With r2SCAN+U, we obtain for monoclinic brownmillerite Ca2Co2O5 in No. 13 an average QTAIM charge of Ca of 1.60 e, an average QTAIM charge of Co of 1.64 e and an average QTAIM charge of O of -1.29 e.